First-principles data

Crystal, Symmetry, Case, Functional, Remark, Result
beta-Ge3N4, P63/m, "Li substituting for Ge, 1 in 18", DFT-PBEsol, -, net spin moment of the cell 2.996 μB; largest spin moment on one atom 0.513 μB
BaPd2Ga, "R-3m, No. 166", "(11-20) face, 6.6 Å thick", HSEsol+SOC, doubtful: it includes the strain energy of another functional's geometry, surface energy 0.92 J/m2
Cu3AsS4, "P-43m, No. 215", "silicon at the sulfur position (SiS), 1 out of 16", HSEsol, "doubtful: the average over energy may be far from the value at the Fermi level itself, and can even change the other way", density of states within about 0.4 eV of the Fermi level 0.190 states/eV per atom
Zr2Co2Al, "Immm, No. 71", "(010) face, 7.8 Å thick", DFT-HSE06, doubtful: it includes the strain energy of another functional's geometry, surface energy 2.18 J/m2
TaNbMo2S8, "Pmm2, No. 25", "neutral molybdenum vacancy (VMo) (site 1 of 2), 24-atom cell, μi = μi(pure element)", HSE06+D3(BJ), doubtful: it includes the strain energy of another functional's geometry, defect formation energy 7.66 eV
InGaSeTe, "P3m1, No. 156", "neutral interstitial oxygen (O(i)), 36-atom cell, μi = μi(pure element)", SevenNet-0 (machine-learned potential), doubtful: it includes the strain energy of another functional's geometry, defect formation energy -1.87 eV
LuCo2Ge2, "I4/mmm, No. 139", "(100) face, 7.7 Å thick", DFT-HSE06, -, calculated band gap 0.00 eV
V6CrGe, "Pm-3, No. 200", "neutral chromium vacancy (Vac(Cr)), 32-atom supercell", DFT-PBEsol, -, density of states within about 0.4 eV of the Fermi level 1.006 states/eV per atom